crystal  space group  case  functional  remark  result
F-43m InP with [C_In] = 1.2×10²¹ cm⁻³ (6.25% of In sites)  -  periodic array of neutral dopants, at the undoped r2SCAN+rVV10 lattice, site symmetry 3m, no spin-orbit coupling  LAK on r2SCAN geometries  not checked against measurements; another form is close in energy, and other methods may prefer it; the valence band edge is ill-defined  computed mean energy of the majority-spin impurity band in the gap (above the valence band edge) 0.47 eV; computed bottom of the majority-spin impurity band in the gap (above the valence band edge) 0.31 eV; computed top of the majority-spin impurity band in the gap (above the valence band edge) 0.55 eV; filling of the majority-spin impurity band in the gap 100 %; share on C of the majority-spin impurity band in the gap 27 %; share on C's neighbors of the majority-spin impurity band in the gap 25 %
single Ti adatom on hydroxylated α-Al2O3(0001), with 15.3 bridging OH per nm²  -  including any reaction with the surface  HSE06+D3(BJ)//r2SCAN+rVV10  the same calculation in r2SCAN+rVV10 missed its lab check; it reacts with the surface, and a lower structure may well be missing  binding energy against the free atom (positive if bound) 1.39 eV
freestanding ZrO₂ membrane with (100) faces and 6 cation layers, derived from the centrosymmetric Pbcn polymorph  -  indexed on a 5.0 × 5.6 × 5.2 Å cell, with 2 H2O taken up on each face per 29 Å² cell  r2SCAN+rVV10  this method missed its lab check; the Pbcn crystal isn't quite a minimum  surface energy (mean of both faces, relative to the crystal and free H2O at 0 K) -0.14 J/m2; energy change from the bare film (per H2O taken up, negative if favorable) -2.189 eV
BN (boron nitride)  F-43m  oxygen-oxygen pair (O_{N}–O_{N}), charge 0, atom: O with 3 B at 1.53 to 1.54 Å, part of the defect  r2SCAN ΔSCF  such values missed their lab check  core-level O 1s binding-energy shift (relative to O on N's site at charge +1) -1.64 eV; initial-state part of the O 1s shift (relative to O on N's site at charge +1) -2.12 eV; final-state (screening) part of the O 1s shift (relative to O on N's site at charge +1) 0.48 eV
amorphous InGaZnO4 (cooled at 3 K/ps)  -  Ga atom (bonded to 5 O; 3.52 Å from the defect) at an O vacancy (charge 0; the missing O was bonded to 3 In and 1 Zn; nearest metals In at 1.4 Å, In at 2.0 Å, In at 2.7 Å, Zn at 2.7 Å and Ga at 3.1 Å)  HSE06 on r2SCAN geometries  such values missed their lab check; a learned potential made the glass; it may ionize in a larger cell; the sign means little, as η is near 1  quadrupole coupling C_Q of ⁷¹Ga -17.8 MHz
amorphous Ta₂O₅ surface with an OH density of 4.7 nm⁻²  -  reaction MoCl5 → MoCl4* + Cl* at a full inhibitor layer of aniline (bound by aniline + OH* → C6H6N* + H2O; 3.9 per nm²), 1.27 nm² cell  rev-vdW-DF2//r2SCAN+rVV10  not checked against measurements; one patch of a glass that a learned potential made; other bonds change too; the slab has a lower form  reaction energy (from the separated reactants to the adsorbed products) 0.58 eV
amorphous phase of In-Ga-Zn-O with 1:3:6 cation stoichiometry  -  O atom (bonded to 1 In and 2 Zn; 3.89 Å from the defect) at an O vacancy holding one H (charge -1; as H on metal; the missing O was bonded to 1 Ga and 3 Zn; nearest metals Ga at 1.7 Å, Zn at 2.0 Å, Zn at 2.7 Å, Zn at 3.1 Å and Zn at 3.2 Å)  DFT (r2SCAN)  such values missed their lab check; a learned potential made the glass; it may ionize in a larger cell; metals trap two of the electrons, and in HSE06 such forms are almost never as stable as charge +1  quadrupole coupling C_Q of ¹⁷O 4.63 MHz; field-gradient asymmetry η 0.61
the gas-phase dissociative ionization e⁻ + Ni(CO)3(thf) → Ni(CO)2(thf) + CO⁺ + 2 e⁻  -  thf: tetrahydrofuran  B2GP-PLYP-D3(BJ)//ωB97X-D3(BJ)  not checked against measurements  thermochemical threshold energy at 0 K 15.40 eV
InP (indium phosphide)  F-43m  Cd on In's site at the coherent twin boundary on (111), a rotation twin, charge -1  r2SCAN (VASP)  not checked against measurements; uncertain by about 0.005 eV from the potential step across the fault  segregation energy (on the site nearest the fault plane, negative if bound, from the side of the polar fault on which the guest's energy is lower) 0.004 eV; segregation energy (on the lowest site near the fault, negative if bound, from the side of the polar fault on which the guest's energy is lower) 0.000 eV
Si–Si oxidation by HO₂⁻(aq) in silicon modeled as the Si(SiH₃)₂(OH)-SiH₃ cluster  -  1 further explicit water, etchant at 1 mol/L, multistep oxidation  ωB97M-V/SMD//B3LYP-D4  this method missed its lab check; with so few waters the separated reactants lie too high, so the etchant seems too reactive  gas-phase electronic part of the Gibbs energy barrier at 25 °C 18.4 kJ/mol; continuum solvation part of the Gibbs energy barrier at 25 °C 7.5 kJ/mol; zero-point part of the Gibbs energy barrier at 25 °C -3.5 kJ/mol; thermal enthalpy part of the Gibbs energy barrier at 25 °C -0.9 kJ/mol; entropic (-TΔS) part of the Gibbs energy barrier at 25 °C 2.3 kJ/mol
MoI adsorbed on N-precovered Mo(110) with 10.7 N atoms per nm²  -  1.12 nm² cell  r2SCAN+rVV10//rev-vdW-DF2  the same calculation in rev-vdW-DF2 missed its lab check on clean surfaces; the layer rearranges into a lower form than its reference  formation energy (against Mo(s), HI(g) and H2(g)) -2.34 eV
gas-phase reaction ZnH(NEtMe) → ZnH + NEtMe  -  -  a collision-limit estimate on PBE0-D3(BJ)  not checked against measurements  log10 of an upper bound on the high-pressure rate constant in s⁻¹ (200 °C) -12.5; log10 of an upper bound on the high-pressure rate constant in s⁻¹ (300 °C) -7.2; log10 of an upper bound on the high-pressure rate constant in s⁻¹ (400 °C) -3.5